Computed values

Formula & Symmetry & Method & Polycrystalline transverse sound velocity [km s⁻¹] & Debye temperature from elastic wave velocities [K] \\
\hline
LaLuV2O8 & I-4m2 & GGA-PBEsol & 2.817 & 393.1 \\
Cu2ZnSnSe2S2 & Pmn21 & PET-MAD-S 1.6+D3(BJ) (machine-learned potential) & 2.232 & 269.8 \\
Y2B2O4SeS & No. 8 & GGA-PBEsol & 2.358 & 298.1 \\
TaPt & No. 51 & DFT-LDA & 2.509 & 334.1 \\
Ca2CoPt3 & No. 12 & GGA-PBEsol & 2.392 & 306.9 \\
Fe3RuCu2Al6 & I4mm & PET-OMat-S (machine-learned potential) & 3.715 & 528.8 \\
SrOsRuO6 & No. 149 & SOGGA11 & 2.355 & 319.7 \\
Sc3MnIn2 & No. 123 & GGA-PBEsol & 2.670 & 329.6 \\
ordered KLiSe0.25S0.75 & No. 107 & GGA-PBEsol & 2.827 & 334.5 \\
Cu2CoIrS4 & No. 6 & PET-OMat-S (machine-learned potential) & 2.302 & 297.6 \\
In4BiSb3 & No. 215 & GGA-PBEsol & 1.761 & 178.3 \\
SnPbHgO2Cl2 & Cm & DFT-LDA & 1.524 & 189.0 \\
HfSc3Pd2Au6 & No. 107 & PET-OMat-S (machine-learned potential) & 1.917 & 243.1 \\
Ba3CaBiTe2Br & No. 71 & GGA-PBEsol & 1.774 & 173.1 \\
B5N4As & No. 82 & r²SCAN & 8.114 & 1367 \\
AuCd-type MoPt & - & r²SCAN & 3.061 & 410.5 \\
Ti2Ir3RhSn2 & No. 21 & PET-MAD-S 1.6 (machine-learned potential) & 2.579 & 342.6 \\
ordered CsZnAs0.25P0.75 & No. 44 & MACE-MPA-0 (machine-learned potential) & 2.273 & 240.1 \\
La6As2PSb3 & No. 12 & PET-MAD-S 1.6 (machine-learned potential) & 2.473 & 257.4 \\
BeMg2CdTe4 & No. 111 & SevenNet-l3i5 (machine-learned potential) & 1.855 & 195.1 \\
NaLiZnPbSe4 & No. 7 & GGA-PBEsol & 1.383 & 153.9 \\
Pt4Pd3Au5 & Cm & EAM (force field) & 1.466 & 197.4 \\
Ni4AlGe3 & No. 229 & PET-OMat-S (machine-learned potential) & 1.544 & 224.2 \\
NbIO4F2 & P1 & rVV10 & 2.386 & 316.6 \\